Simulation summary

r2SCAN meta-GGA run on Sn5Ge3Si2 (Cm) finished: a-axis lattice constant = 14.23 angstrom, b lattice parameter = 4.301 angstrom, c-axis lattice parameter = 10.52 angstrom, density = 5.130 g/cm3, ⟨d_NN⟩ = 2.566 angstrom, cell angle beta (conventional cell) = 119.3 degrees